Within HSE06-D3//r²SCAN+rVV10, AlCl3 on AlN(0001) with 0.75 F per top Al atom (coverage 1.00 per nm², intact) (remark: not checked against measurements; partly dissociated, with a bond stretched by over 18%; the slab has an unscreened polarization field; counts from the monomer, though the vapour can be largely dimers; at best metastable, as a reacted form is lower in r2SCAN+rVV10; a bond of the surface opens) is found to have an E_ads (negative for stable adsorption) of -3.94 eV.

a free-standing (011) slab of polar orthorhombic (Pca21) Hf0.5Zr0.5O2 with 8 cation layers (polar axis c, Hf and Zr in alternate planes, with 1 HF taken up on each face per 37 Å² cell) was studied in one-shot HSE06 on r²SCAN+rVV10 orbitals and geometries (remark: not checked against measurements; includes the effect of the field from its faces' net charge; it may have no barrier to the lower form; rough, as the bare film leaves this phase; only metastable), where its energy of adsorption on the initially bare film, per HF (negative when energetically favoured) equals -1.513 eV.

an adlayer of CN on Al-terminated γ-TiAl(110) (1.37 nm² cell) was studied in optB88-vdW//rev-vdW-DF2 (remark: not checked against measurements; the surface itself rearranges; at best metastable in rev-vdW-DF2; may be far too high, as forms that rebuild the surface were set aside), where its ΔEf per adsorbate at θ = 14.6 nm⁻² (ref. CH4(g), NH3(g), H2(g)) equals 1.38 eV.

Within HSE06 on r²SCAN geometries, a Zn atom (neighbours O at 2.02, 2.08, 2.19 and 2.40 Å; H at 1.58 Å; nearest metal Zn at 2.81 Å; 1.58 Å from the defect) at interstitial H (charge -1; as H on metal; nearest metals Zn at 1.6 Å, Ga at 2.2 Å, Zn at 2.7 Å, Ga at 2.9 Å and In at 3.0 Å) in amorphous phase of In-Ga-Zn-O with 1:3:2 cation stoichiometry (remark: such values missed their lab check; a learned potential made the glass; usually not the lowest form at this charge) is found to have a zinc-67 quadrupolar coupling C_Q of -36.2 MHz and a η (EFG) of 0.79.

Within HSE06-D3(BJ)//r²SCAN+rVV10, the etch step *Sr + *OH + HBr(g) → *Sr-Br + H2O(g) (HBr turning OH into H2O, with its Br going to Sr) on hydroxylated tetragonal SrTiO3(001), SrO-ended, with 3.3 OH that bridge two Sr and 3.3 lattice OH per nm² (1.21 nm² cell) (remark: not checked against measurements; the surface is metastable, as it has a lower form) is found to have a reaction energy from the separated reactants to the separated products of -1.45 eV, an energy of the adsorbed products relative to the separated reactants, before desorption of -2.03 eV and an energy change on desorption of the gaseous product of 0.57 eV.

The reaction N-Si(SiCl3)Cl2* + H → N-Si(SiCl3)Cl* + HCl (ligand's removal by a hydrogen atom; following N-H* + Si2Cl6 → N-Si(SiCl3)Cl2* + HCl; the grafted Si is bonded to one NH of the surface; SiCl3 = trichlorosilyl) on β-Si3N4 (0001) surface with NH2 and NH densities of 6.0 and 6.0 nm⁻², respectively (1.50 nm² cell) was studied in HSE06-D3(BJ)//r²SCAN+rVV10 (remark: not checked against measurements), where its E_ads of the unreacted molecule (negative = bound) equals -0.03 eV, its reaction energy from separated reactants to separated products equals 0.13 eV, its E(adsorbed products) − E(separated reactants), before desorption equals -0.04 eV and its ΔE_des of the gaseous product equals 0.17 eV.

the aqueous oxidation of the Si-As bond of SiH2(OH)-AsH2 (a cluster model of arsenic-doped silicon) by HO2⁻ (3 further explicit waters, etchant at 1 mol/L, multistep oxidation) was studied in ωB97M-V/C-PCM//B3LYP-D4 (remark: this method missed its lab check), where its largest free energy barrier at 25 °C measured from the reactants or any preceding minimum equals 34.4 kJ/mol and its log₁₀(k_TST/s⁻¹) per bond (25 °C, [etchant] = 1 M) equals 6.8.

Within ωB97M-V/SMD//B3LYP-D4, the transition state in the aqueous cleavage of the In-N bond of In(OH)2(H2O)-NH2 (a cluster model of InN) by acid hydrolysis with H3O⁺ (3 further explicit waters, etchant at 1 mol/L, hydrolysis; at this point: In-N breaks) is found to have a Wiberg bond index of the In–N bond to the leaving group of 0.11, an IAO net charge q(In) of the central atom of 1.62 e and an IAO charge q(N) of the leaving atom of -0.84 e.